According to transition-state theory on optB88-vdW//r²SCAN+rVV10, the reaction O-[C4H12NSi]* + MoCp2H2 → O-MoH(C5H5)2* + [C4H12NSi]H (MoCp2H2 = bis(cyclopentadienyl)dihydridomolybdenum) at a full inhibitor layer of bis(dimethylamino)dimethylsilane (bound by SiMe2(NMe2)2 + H* → SiC4H12N* + C2H7N; 2.1 per nm²) on amorphous SiO2 with 4.1 OH per nm² (1.45 nm² cell, gas at 10 Pa) (remark: not checked against measurements; from a constrained structure, not a true saddle; one patch of a glass that a learned potential made; the slab has a lower form; with estimated vibrations) has a log10 of the rate constant of the reaction from the adsorbed state in s⁻¹ (250 °C) of -24.4.
According to transition-state theory on rev-vdW-DF2//r²SCAN+rVV10, the reaction O-[C6H11]* + Hf(NMe2)4 → O-Hf(NMe2)3* + [C6H11]NMe2 (Hf(NMe2)4 = tetrakis(dimethylamido)hafnium) at a full inhibitor layer of 3-hexyne (bound by hexyne + H* → C6H11*; 2.7 per nm²) on amorphous TiO2 with 4.1 OH/nm² (lateral cell area 1.46 nm², under 10 Pa of gas) (remark: not checked against measurements; one patch of a glass that a learned potential made; with estimated vibrations) has a log10 of the rate constant of the reaction from the adsorbed state in s⁻¹ (250 °C) of -0.6.
According to transition-state theory on optB88-vdW//r²SCAN+rVV10, the reaction MoO2Cl2 → MoOCl2* + O* at a full inhibitor layer of pyridine (bound by pyridine → pyridine*; 2.5 per nm²) on Ru(0001) (clean surface) (lateral cell area 1.57 nm², under 10 Pa of gas) (remark: not checked against measurements; with estimated vibrations) has a log10 of the rate constant of the reaction from the adsorbed state in s⁻¹ (400 °C) of -1.7.
According to transition-state theory on HSE06-D3(BJ)//r²SCAN+rVV10, the reaction [C5H7O2]* + Ru(tmm)(CO)3 → [C5H7O2]Ru(tmm)(CO)2* + CO (Ru(tmm)(CO)3 = tricarbonyl(trimethylenemethane)ruthenium) at a full inhibitor layer of acetylacetone (enol) (bound by Hacac + OH* → C5H7O2* + H2O; 2.8 per nm²) on wurtzite CoO(0001) with 5.7 bridging OH per nm² (a model of cobalt's native oxide) (1.40 nm² cell, gas at 10 Pa) (remark: not checked against measurements; from a constrained structure, not a true saddle; other bonds change too; with estimated vibrations) has a log10 of the rate constant of the reaction from the adsorbed state in s⁻¹ (250 °C) of -33.3.
At the transition-state theory on HSE06-D3(BJ)//r²SCAN+rVV10 level, the reaction O-H* + Hf(NMe2)4 → O-Hf(NMe2)3* + HNMe2 (Hf(NMe2)4 = tetrakis(dimethylamido)hafnium) at a full inhibitor layer of acetylacetone (enol) (bound by Hacac + OH* → C5H7O2* + H2O; 3.3 per nm²) on amorphous HfO2 with 6.7 OH/nm² (lateral cell area 1.19 nm², under 10 Pa of gas) (remark: not checked against measurements; a surface atom is drawn up, over an unknown barrier; from a constrained structure, not a true saddle; one patch of a glass that a learned potential made; the top may be a constrained point on the way into the layer; the true top may be higher; with estimated vibrations) shows a log10 of the rate constant of the reaction from the adsorbed state in s⁻¹ (250 °C) of -12.7.
According to transition-state theory on rev-vdW-DF2//r²SCAN+rVV10, the reaction [C2H3O2]* + AlMe3 → Me* + [C2H3O2]AlMe2* (AlMe3 = trimethylaluminium) at a full inhibitor layer of acetic acid (bound by AcOH → C2H3O2* + ½ H2; 7.4 per nm²), less one molecule per cell, on W(110) (clean surface) (lateral cell area 1.48 nm², under 10 Pa of gas) (remark: not checked against measurements; from a constrained structure, not a true saddle; with estimated vibrations) has a log10 of the rate constant of the reaction from the adsorbed state in s⁻¹ (250 °C) of -11.5.
According to transition-state theory on rev-vdW-DF2//r²SCAN+rVV10, the reaction Ru(chd)(CO)3 → Ru(chd)(CO)2* + CO (Ru(chd)(CO)3 = tricarbonyl(1,3-cyclohexadiene)ruthenium) at a full inhibitor layer of acetylacetone (enol) (bound by Hacac + NH2* → C5H7O2* + NH3; 3.4 per nm²), less one molecule per cell, on amorphous Si3N4 surface with 4.3 NH2 nm⁻² and 4.3 NH nm⁻² (lateral cell area 1.16 nm², under 10 Pa of gas) (remark: not checked against measurements; a lower path may exist; from a constrained structure, not a true saddle; its edge-sharing tetrahedra may be unusually reactive; one patch of a glass that a learned potential made; the slab has a lower form; with estimated vibrations) has a log10 of the rate constant of the reaction from the adsorbed state in s⁻¹ (250 °C) of -10.1.
According to transition-state theory on optB88-vdW//r²SCAN+rVV10, the reaction Mo(PhEt)2 → Mo(PhEt)* + PhEt* (Mo(PhEt)2 = bis(ethylbenzene)molybdenum) at a full inhibitor layer of ethanol (bound by EtOH → C2H5O* + ½ H2; 5.9 per nm²) on Mo(110) (clean surface) (lateral cell area 1.54 nm², under 10 Pa of gas) (remark: not checked against measurements; from a constrained structure, not a true saddle; the inhibitors move aside, over an unknown barrier; the top may be a constrained point on the way into the layer; with estimated vibrations) has a log10 of the rate constant of the reaction from the adsorbed state in s⁻¹ (250 °C) of -28.4.
According to transition-state theory on ωB97M-V//r²SCAN+rVV10, the reaction Mo(CO)6 → Mo(CO)5* + CO at a full inhibitor layer of hexanethiol (bound by HexSH + OH* → C6H13S* + H2O; 4.5 per nm²) on amorphous Al2O3 with 7.2 OH/nm² (lateral cell area 1.11 nm², under 10 Pa of gas) (remark: not checked against measurements; from a constrained structure, not a true saddle; one patch of a glass that a learned potential made; the slab has a lower form; with estimated vibrations) has a log10 of the rate constant of the reaction from the adsorbed state in s⁻¹ (250 °C) of -36.9.
According to transition-state theory on optB88-vdW//r²SCAN+rVV10, the reaction SiPh(OMe)3 → SiPh(OMe)2* + OMe* (SiPh(OMe)3 = trimethoxy(phenyl)silane) on Cu(111) (clean surface) (lateral cell area 1.48 nm², under 10 Pa of gas) (remark: r2SCAN+rVV10 missed its lab check on sticking probabilities) has a log10 of the rate constant of the reaction from the adsorbed state in s⁻¹ (250 °C) of 2.0.